Simulation summary

Calculations on rhombohedral ZrV(BO3)2 in R-3, no. 148 with r2SCAN yield a formation enthalpy of -2.86 eV per atom.
Calculations on Ta9IrSb2 in P42/mmc with r2SCAN+rVV10 yield a formation enthalpy of -0.23 eV per atom.
With r2SCAN, we obtain for MgB2C in Cmcm a formation enthalpy of -0.08 eV per atom.
With r2SCAN, we obtain for hexagonal Na2TaNbO4 in P-6m2, no. 187 a formation enthalpy of -2.47 eV per atom.
Calculations on CdGaF5 in C2/c with r2SCAN yield a formation enthalpy of -2.71 eV per atom.
Calculations on rhombohedral CaTi2O2N2 in R-3m, no. 166 with rev-vdW-DF2 yield a formation enthalpy of -2.44 eV per atom.
With r2SCAN+U, we obtain for tetragonal Cs2CoSnO4 in I-4, no. 82 a formation enthalpy of -1.63 eV per atom.
Calculations on tetragonal BaCuF4 in I4/mcm, no. 140 with r2SCAN+U yield a formation enthalpy of -3.04 eV per atom.
Calculations on tetragonal GeSiS4 in I-4, no. 82 with r2SCAN yield a formation enthalpy of -0.57 eV per atom.
Calculations on tetragonal WMo2O6 in P4_2nm, no. 102 with r2SCAN+U yield a formation enthalpy of -2.08 eV per atom.
With rev-vdW-DF2, we obtain for SiSF8 in R3m a formation enthalpy of -2.39 eV per atom.
Calculations on orthorhombic LiB2C2 in Pnnm, no. 58 with r2SCAN yield a formation enthalpy of -0.09 eV per atom.
Calculations on monoclinic Y2(CN2)3 in C2/m, no. 12 with r2SCAN yield a formation enthalpy of -0.94 eV per atom.
With r2SCAN, we obtain for rhombohedral Ti7Cd3C4 in R-3m, no. 166 a formation enthalpy of -0.70 eV per atom.
Calculations on monoclinic CsSm5Te8 in C2/m, no. 12 with r2SCAN+rVV10 yield a formation enthalpy of -1.67 eV per atom.
With r2SCAN, we obtain for PtGeIr2S4 in Cc a formation enthalpy of -0.48 eV per atom.
With r2SCAN, we obtain for tetragonal Ti3N5 in P4/nmm, no. 129 a formation enthalpy of -1.39 eV per atom.
Calculations on tetragonal Cd4SeS3 in I-42m, no. 121 with HSE06 yield a formation enthalpy of -0.77 eV per atom.
Calculations on rhombohedral Ba2AuSn16 in R-3m, no. 166 with r2SCAN yield a formation enthalpy of -0.21 eV per atom.
Calculations on ZrSnO4 in Pmmm with HSE06 yield a formation enthalpy of -2.61 eV per atom.
With r2SCAN, we obtain for monoclinic ZrO in C2/m, no. 12 a formation enthalpy of -2.70 eV per atom.
Calculations on tetragonal Tl2Pd5Se6 in P4_2/mnm, no. 136 with r2SCAN yield a formation enthalpy of -0.39 eV per atom.
With r2SCAN+D4, we obtain for ZrAt2 in P63/mmc a formation enthalpy of -0.70 eV per atom.
With r2SCAN, we obtain for PbLaSn2SiP3S12 in P1 a formation enthalpy of -0.76 eV per atom.